Calculated properties

compound  system  theory  remark  nuclear quadrupole coupling constant C_Q of ⁷¹Ga [MHz]
amorphous InGaZnO4 with a low mass density of 5.24 g cm⁻³  Ga atom (bonded to 4 O; 2.76 Å from the defect) at interstitial H (charge -1; as H on metal; nearest metals In at 1.8 Å, In at 1.9 Å, Zn at 2.6 Å, Ga at 2.8 Å and In at 3.4 Å)  LAK on r2SCAN geometries  such values missed their lab check; a learned potential made the glass; usually not the lowest form at this charge; includes a lasting rearrangement of the glass; the sign means little, as η is near 1  15.4